Formula, Space group, Case, Method, Result
TiO2, P42/nmc, on the lattice of HfO2, DFT (PBE), avg. NN distance rNN 1.955 angstrom; average nearest-neighbor distance at the 4-coordinate Ti site 1.955 angstrom
GaTlS2, -, "2D slab, on the lattice of TlGaSe2", DFT (PBEsol), avg. NN distance rNN 2.509 angstrom; thickness between the outermost atoms 4.807 angstrom; average nearest-neighbor distance at the 3-coordinate S site 2.509 angstrom
Ta3Nb2C5, R-3m, "+1% biaxial strain in the (0001) plane, other dimensions held", DFT (PBEsol), avg. NN distance rNN 2.233 angstrom; distance from niobium to the closest atom in its first coordination shell 2.236 angstrom; longest Nb bond length in the first coordination shell 2.248 angstrom
trigonal In2PAs, P3m1, "+3% biaxial strain in the (0001) plane, other dimensions held", r2SCAN meta-GGA, avg. NN distance rNN 2.625 angstrom; distance from indium to the closest atom in its first coordination shell 2.586 angstrom; longest In bond length in the first coordination shell 2.677 angstrom
monoclinic WZr3Ge3Si5, P2, +4.5% shear strain between [010] and [100], DFT (PBE), avg. NN distance rNN 2.646 angstrom; distance from zirconium to the closest atom in its first coordination shell 2.681 angstrom; longest Zr bond length in the first coordination shell 3.479 angstrom
hexagonal Co3Zr3Ge2Si, P-6, on the lattice of Ti3Co3Ge2Si, DFT (PBEsol), avg. NN distance rNN 2.414 angstrom; average nearest-neighbor distance at the 15-coordinate Zr site 2.833 angstrom
tetragonal Ti2La3N3O4, I-4m2, "-4.5% biaxial strain in the (001) plane, other dimensions held", DFT (PBEsol), avg. NN distance rNN 2.084 angstrom; distance from lanthanum to the closest atom in its first coordination shell 2.310 angstrom; longest La bond length in the first coordination shell 2.856 angstrom
orthorhombic CoRuV2Si2, Pmn2_1, +2.4% shear strain between [010] and [001], DFT (PBE), avg. NN distance rNN 2.381 angstrom; distance from vanadium to the closest atom in its first coordination shell 2.528 angstrom; longest V bond length in the first coordination shell 2.906 angstrom
PbSi3CGe3, Pmm2, "+2% biaxial strain in the (100) plane, other dimensions held", DFT (PBEsol), avg. NN distance rNN 2.248 angstrom; distance from carbon to the closest atom in its first coordination shell 1.958 angstrom; longest C bond length in the first coordination shell 2.055 angstrom
tetragonal PdPtFeMn, P4mm, on the lattice of MnFePtNi, DFT (PBEsol), avg. NN distance rNN 2.573 angstrom; average nearest-neighbor distance at the 12-coordinate Pd site 2.611 angstrom
FeB-type YNi, Pnma, +3.38% shear strain between [010] and [001], DFT (PBE), avg. NN distance rNN 2.679 angstrom; distance from yttrium to the closest atom in its first coordination shell 2.866 angstrom; longest Y bond length in the first coordination shell 2.983 angstrom
monoclinic BiGaFe3Cr3, Pm, "-4.5% uniaxial strain along [100], other dimensions held", DFT (PBEsol), avg. NN distance rNN 2.442 angstrom; distance from iron to the closest atom in its first coordination shell 2.336 angstrom; longest Fe bond length in the first coordination shell 2.985 angstrom
orthorhombic Al4Cu3Ag3La2, Amm2, "+1.6% uniaxial strain along [010], other dimensions held", r2SCAN meta-GGA, avg. NN distance rNN 2.714 angstrom; distance from silver to the closest atom in its first coordination shell 2.669 angstrom; longest Ag bond length in the first coordination shell 3.247 angstrom
CdGa2Te4, I-4, on the lattice of CdIn2Te4, DFT (PBE), avg. NN distance rNN 2.751 angstrom; average nearest-neighbor distance at the 4-coordinate Ga site 2.722 angstrom
shcherbinaite (V2O5), -, "-3.6% biaxial strain in the (001) plane, other dimensions held", r2SCAN meta-GGA, avg. NN distance rNN 1.679 angstrom; distance from vanadium to the closest atom in its first coordination shell 1.588 angstrom; longest V bond length in the first coordination shell 1.995 angstrom
orthorhombic TiZrBa2O6, Pmm2, on the lattice of Pb2ZrTiO6, DFT (PBE), avg. NN distance rNN 2.108 angstrom